At the HSE06 hybrid DFT level, C14H16CuN6S2 (Cmc21, #36) shows a calculated E_g of 3.2 eV. According to HSE06 hybrid DFT, Mg2GeBr6 (P-31m, #162) has a calculated E_g of 4.0 eV. At the HSE06 hybrid DFT level, FeSn2C6N6 (P-3, #147) shows a calculated E_g of 4.8 eV. According to HSE06 hybrid DFT, Ti2Al5NaO12 (Pbam, #55) has a calculated E_g of 4.5 eV. According to HSE06 hybrid DFT, CaAgCs2Br5 (Cmc21, #36) has a calculated E_g of 4.2 eV. According to HSE06 hybrid DFT, C8H17NO8 (P-1, #2) has a calculated E_g of 6.1 eV. At the r²SCAN+U level, CrSr2NaF8 (P21/c, #14) shows a calculated E_g of 4.2 eV. At the HSE06 hybrid DFT level, Cs4CuAgP2 (C2/m) shows a calculated E_g of 1.6 eV. At the HSE06 hybrid DFT level, FrOH·H2O (Amm2, #38) shows a calculated E_g of 5.4 eV. At the r2SCAN meta-GGA level, Ir3MnBa2O12 (R-3m, #166) shows a calculated E_g of 0.0 eV. According to HSE06 hybrid DFT, SrAl3CmO7 (Cmm2, #35) has a calculated E_g of 5.4 eV. At the HSE06 hybrid DFT level, Cd2ZnO3 (Imm2) shows a calculated E_g of 1.3 eV.